Calculated properties

Q: What does GFN1-xTB (tight binding) give for 2H-SiC in P63mc (-1.2% biaxial strain in the (10-10) plane)?
A: The min. optical phonon freq. at Γ (imag. as negative) is 229.4 cm^-1.

Q: What does SevenNet-0+D3(BJ) (machine-learned potential) give for orthorhombic Al2ZnS2Se2 in No. 35?
A: The min. optical phonon freq. at Γ (imag. as negative) is 84.80 cm^-1.

Q: What does GGA-PBE give for CdSe in Fm-3m (+1.2% uniaxial strain along [111])?
A: The min. optical phonon freq. at Γ (imag. as negative) is 79.48 cm^-1.

Task: estimate the GGA-PBE result for hexagonal HfSi2C3 in No. 186 (at the lattice parameters of TiSi2C3).
Answer: min. optical phonon freq. at Γ (imag. as negative) -49.18 cm^-1

Task: estimate the GGA-PBE result for tetragonal ordered Hf0.5Zr0.5O2 in No. 115.
Answer: min. optical phonon freq. at Γ (imag. as negative) 54.32 cm^-1, average ε_∞ 5.256, orientationally averaged refractive index in the long-wavelength limit 2.293 and signed birefringence (n_ε − n_ω) -0.139

Q: What does GGA-PBEsol give for tetragonal barium triselenide (BaSe3) in No. 113 (under uniaxial strain of -3% in the [100] direction)?
A: The min. optical phonon freq. at Γ (imag. as negative) is 60.24 cm^-1.

Q: What does PET-OMat-S (machine-learned potential) give for MgPbSe2 in P3m1?
A: The min. optical phonon freq. at Γ (imag. as negative) is 28.10 cm^-1.

Q: What does GGA-PBE give for cubic SnAg3 in No. 221?
A: The min. optical phonon freq. at Γ (imag. as negative) is 79.15 cm^-1.

Q: What does DFT-LDA give for 1T-rhodium ditelluride in No. 164?
A: The min. optical phonon freq. at Γ (imag. as negative) is 120.7 cm^-1.

Task: estimate the AM05 result for trigonal ordered CdSe0.5Te0.5 in No. 156.
Answer: min. optical phonon freq. at Γ (imag. as negative) 31.34 cm^-1

Task: estimate the GGA-PBE result for WGeSi in I4mm (+1.5% biaxial strain in the (001) plane).
Answer: min. optical phonon freq. at Γ (imag. as negative) 165.4 cm^-1

Q: What does PET-OMat-S (machine-learned potential) give for rhombohedral ordered Mg0.2Hg0.8S0.8Se0.2 in No. 160?
A: The min. optical phonon freq. at Γ (imag. as negative) is 20.42 cm^-1.

Q: What does PW91 give for wurtzite gallium mononitride?
A: The min. optical phonon freq. at Γ (imag. as negative) is 133.5 cm^-1.

Q: What does DFT-LDA give for trigonal ordered AlP0.5As0.5 in No. 156?
A: The min. optical phonon freq. at Γ (imag. as negative) is 49.14 cm^-1, the average ε_∞ is 8.864, the orientationally averaged refractive index in the long-wavelength limit is 2.977 and the signed birefringence (n_ε − n_ω) is 0.000.

Q: What does GGA-PBEsol give for HgZnSe2 in P3m1?
A: The min. optical phonon freq. at Γ (imag. as negative) is 28.41 cm^-1.

Task: estimate the SevenNet-0 (machine-learned potential) result for orthorhombic Pb3CoS4 in No. 65 (remark: not the ground state).
Answer: min. optical phonon freq. at Γ (imag. as negative) -129.5 cm^-1